{"formula": "Nb₅GaSn₂", "sg": "C2/c", "case": "(010) facet, 10.6 Å thin film", "xc": "PET-MAD-S 1.6 (machine-learned potential)", "surface energy σ [J/m2]": 2.0}
{"formula": "Ta₄Mo", "case": "thin film exposing the (100) face, ~11 Å thick ({210} of the parent cubic lattice)", "xc": "r2SCAN", "density of states N(E) averaged over approximately E_F ± 0.2 eV [states/eV per atom]": 0.963}
{"formula": "ordered GaSe₀.₅S₀.₅", "sg": "R3m", "case": "2D sheet, layer count 4", "xc": "HSE06@PBE", "computed band gap [eV]": 2.0}
{"formula": "KSmS₂", "sg": "R3̄m", "case": "(112̄0) facet, 4.1 Å thin film", "xc": "v2-sregTM", "magnetic moment [Bohr magnetons per atom]": 1.2}
{"formula": "BaSrCuGe", "sg": "R3m", "case": "(112̄0) facet, 8.6 Å thin film", "xc": "LDA", "remark": "doubtful: it includes the strain energy of another functional's geometry", "surface energy σ [J/m2]": 0.7}
{"formula": "Ga4Al3P7", "sg": "I-4m2", "xc": "HSE06", "heat of formation [eV/atom]": -0.6}
{"formula": "ScCoP", "sg": "Pnma", "case": "(010) facet, 3.7 Å thin film", "xc": "r²SCAN+rVV10", "surface energy σ [J/m2]": 2.2}
{"formula": "Cu₆BiPS₈", "sg": "F4̄3m", "xc": "PBEsol", "density of states N(E) averaged over approximately E_F ± 0.4 eV [states/eV per atom]": 0.393, "energy relative to the composition-weighted average of Cu₃BiS₄ and Cu₃PS₄ in their P4̄3m forms [meV/atom]": 42.42}
{"formula": "Ba₂RuIrGa₆", "sg": "Fm3̄m", "case": "Hg on the Ga site (Hg_Ga), site fraction 1/24", "xc": "r2SCAN", "density of states N(E) averaged over approximately E_F ± 0.4 eV [states/eV per atom]": 0.387}
{"formula": "MnS2", "sg": "P-3m1", "case": "sheet, 1 layer", "xc": "LDA", "cleavage energy E_cl [J/m2]": 0.3}
{"formula": "Ba4PdSeI2", "sg": "P2/m", "case": "neutral Se-on-I antisite (site 1 of 2), 32-atom cell", "xc": "r2SCAN", "density of states N(E) averaged over approximately E_F ± 0.4 eV [states/eV per atom]": 0.641}
{"formula": "CaRuO₄", "sg": "I4₁/amd", "case": "Ir on the Ru site (Ir_Ru), site fraction 1/8", "xc": "LDA", "net spin magnetization integrated over the cell [μB]": 1, "largest single-site spin moment (m_max) [μB]": 0.910}